DFT results

[r2SCAN+rVV10] monoclinic MoO₂(010)/VN(100) interface: W_sep = 1.13 J/m², shortest nearest-neighbour distance across the interface = 1.86 Å, junction contact potential = 2.35 eV
[a dielectric-dependent hybrid + spin-orbit coupling] Bi₀.₅La₀.₅ScO₃/Y₀.₅La₀.₅ScO₃, coherently strained to (001)-oriented KNbO₃ (remark: this method failed a lab check: barrier for electrons): conduction band offset ΔEc (positive if lower in Bi0.5La0.5ScO3) = 1.65 eV
[r2SCAN+rVV10] Bi₂S₃(100)/Bi₂In₄S₉(001) interface: W_sep = 0.609 J/m², shortest nearest-neighbour distance across the interface = 2.71 Å, dipole potential step across the interface = -0.199 eV
[r2SCAN] Pt₃Y/amorphous SiO₂ stack (remark: a learned potential made the glass): EWF = 4.05 eV, work function of the separated electrode = 3.73 eV, work per unit area to separate the interface without relaxation = 0.974 J/m²
[r2SCAN+rVV10] RuAl(110) in contact with polar orthorhombic hafnia-structured ZrO₂(210) (remark: this method failed a lab check: a work of adhesion's change between two substrates): W_sep = 1.48 J/m², W_adh (upper limit 2 × metal surface energy) = 1.48 J/m², contact angle = 117 deg
[r2SCAN+rVV10 with HSE06 band edges] MoSeS/phosphorene heterobilayer: conduction band offset ΔEc (positive if lower in phosphorene) = -0.494 eV
[r2SCAN+rVV10] Zr(0001)/LaBO₃(011) interface, lattice match 2 (remark: this method failed a lab check: work of separation): W_sep = 1.23 J/m²
[r2SCAN+rVV10] LaPt₂(100)/Cu(100) interface: W_sep = 2.86 J/m², shortest nearest-neighbour distance across the interface = 2.52 Å, junction contact potential = -0.594 eV
[HSE06 + spin-orbit coupling] GaSb/InAs, coherently strained to (001)-oriented In₀.₇₅Ga₀.₂₅As: conduction band offset ΔEc (positive if lower in GaSb) = -1.02 eV, valence band offset ΔEv (positive if lower in InAs) = 0.647 eV, calculated bandgap of GaSb = 0.690 eV, calculated bandgap of InAs = 0.316 eV; vs experimental value: the interface of GaSb with InAs: conduction band offset = 0.92 eV (in size), valence band offset = 0.51 eV (GaSb's edge is the higher)
[r2SCAN+rVV10 with HSE06 band edges] W₅Si₃(110)/Si(111) interface (remark: this method failed a lab check: a barrier's change between two metals on one substrate): electron injection barrier = 0.446 eV, hole injection barrier = 0.670 eV
[r2SCAN] Cu₃Sn (space group Cmcm, orthorhombic): D_calc = 9.15 g/cm^3, decomposition energy (negative if stable) = 30 meV per atom, cohesive energy (E_coh) = 3.71 eV atom⁻¹, electronic DOS g(EF) = 0.23 per eV per atom; vs experimental value: Cu3Sn (phase not stated): density = 8.9 g/cm³ (298 K)
[r2SCAN+rVV10] P21/m HfS3(001) on Fm-3m LiF(100): W_sep = 0.251 J/m², shortest nearest-neighbour distance across the interface = 3.17 Å, dipole potential step across the interface = -0.0378 eV
[r2SCAN+rVV10] P21/m MoTe2(001) on P63/mmc GaS(0001) (remark: this method failed a lab check: work of separation): W_sep = 0.271 J/m²
[dielectric-dependent PBE0] amorphous Al0.7Si0.3O1N0.43 on GaN (remark: a learned potential made the glass): calculated band-gap energy of the gate insulator = 6.12 eV
[r2SCAN+rVV10] ZrIr₃(100)/Ir₃Si(101) interface: W_sep = 5.35 J/m², shortest nearest-neighbour distance across the interface = 2.38 Å, junction contact potential = -0.358 eV
[r2SCAN+rVV10] YOBr/SbI₃ heterobilayer: areal binding energy = 9.40 meV Å⁻², separation between the two sheets = 3.67 Å, interlayer dipole step = -0.0328 eV
[r2SCAN+rVV10] IrSi(010)/AlInP₂(100) [zincblende (110)] interface (remark: this method failed a lab check: work of separation): W_sep = 2.12 J/m²
[r2SCAN+rVV10 with HSE06 band edges] InSe(0001) (P6₃/mmc) with a Ba₃P₄(010) overlayer: valence band offset ΔEv (positive if lower in InSe) = 0.923 eV, conduction band offset ΔEc (positive if lower in InSe) = 0.872 eV
[r2SCAN+rVV10 with HSE06 band edges] FeAs₂(101) with a Ga₄GeO₈(001) overlayer, lattice match 3: valence band offset ΔEv (positive if lower in FeAs₂) = -3.29 eV, conduction band offset ΔEc (positive if lower in FeAs₂) = -0.369 eV
[r2SCAN+rVV10] Pm-3m ZrIr3(111) on P63/mmc Tc(0001): W_sep = 5.73 J/m², shortest nearest-neighbour distance across the interface = 2.62 Å, junction contact potential = 0.0791 eV
[r2SCAN+rVV10 with HSE06 band edges] Fm-3m CaO(100) on Pnma YCuS2(001): valence band offset ΔEv (positive if lower in YCuS₂) = -0.305 eV, conduction band offset ΔEc (positive if lower in YCuS₂) = 2.36 eV
[r2SCAN+rVV10] PrH₂(111)/NbSb₂(001) interface: W_sep = 2.02 J/m², shortest nearest-neighbour distance across the interface = 1.90 Å, junction contact potential = -0.885 eV
[r2SCAN+rVV10] Cr₃C(010)/SnSe(010) (Cmcm) interface (remark: this method failed a lab check: work of separation): W_sep = 2.50 J/m²
[r2SCAN+rVV10] AlP(110)/BaF₂(111) interface: W_sep = 1.10 J/m², shortest nearest-neighbour distance across the interface = 1.79 Å, dipole potential step across the interface = 2.60 eV